Simulation summary

r²SCAN molecular dynamics gives the recoil ejection of H from the surface of rearranged form of amorphous HfO2 with F, then modified (added HF: 0.8 per nm²) (kick along the outward normal to the H atom, which has 1 H-O bond to the surface and lies 2.64 Å below the highest atom, 1.19 nm² cell at 0 K, one trajectory after a recoil of 7.959 eV) (remark: a learned potential made the glass) a rise of the H (at 1.39 fs) of 0.54 Å, a rise of the H (at 2.85 fs) of 1.07 Å, a rise of the H (at 4.53 fs) of 1.58 Å, a rise of the H (at 6.55 fs) of 2.04 Å, a rise of the H (at 9.23 fs) of 2.52 Å and a rise of the H (at 12.5 fs) of 3.00 Å.